## triclinic Mn3Fe9Co (P1)
r²SCAN results
V/N: 12.0 A^3/atom

## rhombohedral BiInSe3 (R3m)
r²SCAN+rVV10 results
V/N: 27.2 A^3/atom